First-principles data

MgO2 [Pa-3], Na substituting for Mg, 1 in 16 / WC (remark: doubtful: it includes the strain energy of another functional's geometry) / substitution energy 4.0 eV
Bi2ScLaO6 [R3, No. 146], silicon substitutional on bismuth (site 2 of 2), 1 of 6 replaced / PET-OMat-S (machine-learned potential) (remark: doubtful: the cells may differ in a second way, such as a distortion that only some of them made, so their differences needn't come from the stated change) / substitution energy -3.0 eV
Pd5Sr2P2 [P4/mmm, No. 123], lanthanum substitutional on strontium (16-fold site), 1 of 8 replaced / optPBE-vdW (remark: doubtful: it includes the strain energy of another functional's geometry) / substitution energy -0.8 eV
Zn3Mg3S2Te4 [P1, No. 1], copper substitutional on magnesium (next to 2 S and 2 Te), 1 of 9 replaced / r²SCAN+D3(BJ)-ATM (remark: doubtful: it includes the strain energy of another functional's geometry) / substitution energy 2.8 eV
InAgMg2Te4 [I-42m, No. 121], silicon substitutional on indium, 1 of 4 replaced / OFR2 / substitution energy 1.9 eV
CdF2 [P42/mnm], Zn substituting for Cd, 1 in 8 / PBEsol / substitution energy -0.3 eV
beta-MgMoO4 [C2/m], Cu substituting for Mg (site 1 of 2), 1 in 4 / LDA (remark: doubtful: it includes the strain energy of another functional's geometry) / substitution energy 5.0 eV
GaSc4N5 [I4/mmm, No. 139], titanium substitutional on scandium (site 2 of 2), 1 of 20 replaced / r²SCAN+rVV10 (remark: doubtful: it includes the strain energy of another functional's geometry) / substitution energy 0.4 eV
Sc10Ge4N3 [I4/mmm, No. 139], carbon substitutional on nitrogen (site 1 of 2), 1 of 6 replaced / r2SCAN / substitution energy 2.1 eV
Ti8C3N2 [C2/m, No. 12], bismuth substitutional on titanium (next to 3 C and 1 N), 1 of 16 replaced / PET-OMat-S (machine-learned potential) / substitution energy 5.5 eV
Pd4Sr2P3Sb [P-4m2, No. 115], cadmium substitutional on antimony, 1 of 4 replaced / rMS-RPBEl (remark: doubtful: it includes the strain energy of another functional's geometry) / substitution energy 0.6 eV
Zn2Sr2As3 [C2/m, No. 12], silver substitutional on zinc (site 1 of 2), 1 of 12 replaced / PET-MAD-S 1.6+D3(BJ) (machine-learned potential) / substitution energy 0.9 eV
ferroelectric NbLiO3 [R3c, No. 161], calcium substitutional on lithium, 1 of 8 replaced / r²SCAN+D3(BJ) / substitution energy -0.7 eV
InTlNa2S4 [P2/m, No. 10], mercury substitutional on thallium, 1 of 4 replaced / r²SCAN+D3(BJ) / substitution energy 1.2 eV
InZnPd4Sc2 [R-3m, No. 166], magnesium substitutional on scandium, 1 of 8 replaced / PET-OMat-S (machine-learned potential) / substitution energy 0.6 eV
Al3Pt4MgCa2 [P-4m2, No. 115], cadmium substitutional on magnesium, 1 of 4 replaced / PBEsol / substitution energy 0.7 eV
AlGaCu2Te4 [I-42m, No. 121], lead substitutional on copper, 1 of 8 replaced / PBEsol (remark: doubtful) / substitution energy 1.2 eV
CrB-type NbB [Cmcm, No. 63], palladium substitutional on niobium, 1 of 14 replaced / PBEsol / substitution energy 2.5 eV
Pd4RuTi3 [P4/mmm, No. 123], platinum substitutional on palladium (next to 8 Pd, 1 Ru and 5 Ti), 1 of 16 replaced / BEEF-vdW (remark: doubtful: it includes the strain energy of another functional's geometry) / substitution energy -0.5 eV
Zn7CdS8 [Pm, No. 6], indium substitutional on zinc (site 4 of 7), 1 of 14 replaced / LDA (remark: doubtful: it includes the strain energy of another functional's geometry) / substitution energy 1.7 eV
Ba2PN3 [P-1, No. 2], strontium substitutional on barium (11-fold site), 1 of 12 replaced / r2SCAN / substitution energy -0.2 eV
NbHfSrBaO6 [F-43m, No. 216], nitrogen substitutional on oxygen, 1 of 24 replaced / r2SCAN / substitution energy 2.6 eV
Ti3NbCo8 [Cm], Ag substituting for Ti (next to 12 Co and 4 Ti), 1 in 9 / r2SCAN / substitution energy 1.7 eV
Zn3Cd4SeTe6 [R3m, No. 160], bismuth substitutional on tellurium (site 3 of 6), 1 of 18 replaced / PET-OMat-S (machine-learned potential) / substitution energy 1.8 eV
HfW2 [P63/mmc], Ta substituting for W (6-fold site), 1 in 24 / PBEsol / substitution energy 0.2 eV
TaAs [I41md, No. 109], indium substitutional on tantalum, 1 of 18 replaced / HSE06 (remark: doubtful: it includes the strain energy of another functional's geometry) / substitution energy 3.9 eV
Nb3Hf2C5 [C2/m, No. 12], tungsten substitutional on niobium (site 2 of 2), 1 of 9 replaced / r2SCAN / substitution energy 1.7 eV
Sr2TaRuO6 [Fm-3m], Bi substituting for Ta, 1 in 4 / r2SCAN / substitution energy 9.0 eV
SnCdAg2Te4 [I-42m, No. 121], selenium substitutional on tellurium, 1 of 16 replaced / HSE06 (remark: doubtful: it includes the strain energy of another functional's geometry) / substitution energy -0.2 eV
MoTaS3Te [Pm, No. 6], chlorine substitutional on sulfur (site 1 of 6), 1 of 12 replaced / vdW-DF3-opt2 / substitution energy 0.6 eV
CdSiN2 [I-42d, No. 122], antimony substitutional on silicon, 1 of 8 replaced / SevenNet-l3i5 (machine-learned potential) / substitution energy 4.7 eV
hexagonal ZrP [P63/mmc, No. 194], sulfur substitutional on phosphorus (site 1 of 2), 1 of 16 replaced / TM (remark: doubtful: it includes the strain energy of another functional's geometry) / substitution energy -0.3 eV